DFT results

compound; symmetry; system; theory; remark; result
Ti2TaNb8; C2/m; -; PET-OMat-S (machine-learned potential); -; frequency of the lowest Γ-point optical mode (negative values denote imaginary frequencies) 82.82 1/cm
trigonal CGeSZn; No. 156; -; PBEsol; doubtful; "ε∞ (isotropic average) 8.369; long-wavelength index of refraction (isotropic average) 2.893"
(112̄0) rhombohedral AuClCsRb surface; No. 160; 12.0 Å film; PBEsol; -; electron affinity χ 1.93 eV
Bi2Sb2Se3Te3; P2/m; sheet, 1 layer; LDA; doubtful: it includes the strain energy of another functional's geometry; ΔHf -0.16 eV per atom